DFT results

monoclinic C8H6O5Zn (space group C2/c) by hybrid DFT (HSE06) → electronic contribution to the dielectric constant 2.81, refractive index (RI) 1.68, optical birefringence 0.311, reflectance in the transparent region below the gap 0.064, electronic polarizability volume 17.8 Å³ per formula unit
A-site-ordered perovskite Mn4Cu3CaO12 by hybrid DFT (HSE06) → electronic contribution to the dielectric constant 7.93, refractive index (RI) 2.82, optical birefringence 0.000, reflectance in the transparent region below the gap 0.227, electronic polarizability volume 31.1 Å³ per formula unit